Calculated properties

Nb3Ru (P4/mmm)
functional: r2SCAN
density of electronic states g(E) within roughly 0.4 eV on either side of the Fermi level: 0.578 states/eV per atom

Nb6RhAu (Pm-3), cadmium at the gold position, 1 in every 4 substituted
functional: PBEsol
density of electronic states g(E) within roughly 0.4 eV on either side of the Fermi level: 0.979 states/eV per atom

Hf5Si3 (P63/mcm), Zn substituting for Si, 1 in 12
functional: r2SCAN-L
density of electronic states g(E) within roughly 0.4 eV on either side of the Fermi level: 0.489 states/eV per atom

6R-TaS2, rhodium at the tantalum position (site 1 of 2), 1 in every 8 substituted
functional: LDA
density of electronic states g(E) within roughly 0.4 eV on either side of the Fermi level: 0.475 states/eV per atom

Co4ZnGa3 (P4/mmm), neutral cobalt monovacancy (next to 8 Ga), periodic cell with 32 atoms
functional: r2SCAN
remark: doubtful: the average over energy may be far from the value at the Fermi level itself, and can even change the other way
density of electronic states g(E) within roughly 0.4 eV on either side of the Fermi level: 0.442 states/eV per atom

purple plague (AuAl2), copper at the aluminum position, 1 in every 32 substituted
functional: r2SCAN
remark: doubtful
density of electronic states g(E) within roughly 0.4 eV on either side of the Fermi level: 0.331 states/eV per atom

Ga3AlN2P2 (R3m)
functional: HISS
density of electronic states g(E) within roughly 0.4 eV on either side of the Fermi level: 0.025 states/eV per atom

Nb2CSSe, sheet
functional: MVS
density of electronic states g(E) within roughly 0.4 eV on either side of the Fermi level: 0.268 states/eV per atom